{"compound": "Al1 B2 N4 Sc1", "space_group": "Pm", "method": "GGA-PBEsol", "remark": "doubtful: the cell and its end members may not have kept one structure", "ΔH_mix relative to AlBN2 (Pmc21) and ScBN2 (Pmc21) [meV per atom]": 58.80}